Computed values

With r2SCAN, we obtain for neutral antisite Rh on the Te sublattice (site 1 of 2) in La4RhPtTe2 (lanthanum rhodium platinum telluride) in P2/m, no. 10 (32-atom cell, μi = μi(pure element)) a formation energy of 3.2 eV.

With MACE-MPA-0 (machine-learned potential), we obtain for BaPbTiNbO6 in I4/mmm a volume of 14 Å³ per atom.

Calculations on Ag substituting for Cu in Pd5CuIn2 intermetallic in Pbam, no. 55 (on 1 of 4 sublattice sites) with PBEsol yield a density of states within about 0.4 eV of the Fermi level of 0.450 states/eV per atom.

Calculations on Au substituting for Ag (next to 5 Ag and 7 Pt) in Pt7Ag5 intermetallic in P2/m, no. 10 (on 1 of 10 sublattice sites) with r²SCAN+D3(BJ) yield a density of states within about 0.4 eV of the Fermi level of 0.773 states/eV per atom.

With HSEsol, we obtain for a neutral Hg interstitial in MgHg6Te7 in Cm (42-atom cell) a calculated gap between filled and empty levels of 0.190 eV.

With r2SCAN, we obtain for La5PbSiO12 in C2, no. 5 a volume of 15 Å³ per atom.

Calculations on the (001) surface of Y2Pt2In3 in C2/m (13.6 Å film) with r2SCAN yield a surface energy of 1.0 J/m².

With PBEsol, we obtain for P substituting for S in BeZnS2 (beryllium zinc sulfide) in P-4m2, no. 115 (on 1 of 16 sublattice sites) a substitution energy of 2.7 eV.

With HSE06, we obtain for Al substituting for Zn in RhZnSn intermetallic in F-43m, no. 216 (on 1 of 8 sublattice sites) a substitution energy of -0.8 eV.

With PBEsol, we obtain for Pd6Ag2B in Fm-3m a lowest optical phonon at the zone centre (negative if imaginary) of 69.41 cm⁻¹.

Calculations on Rh substituting for In in D019 Ni3In (on 1 of 6 sublattice sites) with BLYP (remark: doubtful: the average over energy may be far from the value at the Fermi level itself, and can even change the other way) yield a spin polarisation near the Fermi level of -17.76 %.

Calculations on HfCdGa2 intermetallic in C2/m, no. 12 with MVS yield a density of states within about 0.4 eV of the Fermi level of 0.284 states/eV per atom.

Calculations on W3MoSe5Te3 in P1 with r²SCAN+rVV10 yield a lattice constant a of 3.387 Å, a lattice constant b of 5.853 Å and a lattice constant c of 14.11 Å.

With HISS, we obtain for trirutile lithium hexafluorogermanate a calculated smallest direct gap of 10.14 eV.

With BEEF-vdW, we obtain for K substituting for Sr in Sr2Pt3NiAl4 intermetallic in C222, no. 21 (on 1 of 6 sublattice sites) (remark: doubtful: it includes the strain energy of another functional's geometry) a substitution energy of 1.8 eV.

With HSE06, we obtain for Ba2CN2Br2 in C2/m, no. 12 a volume of 27 Å³ per atom.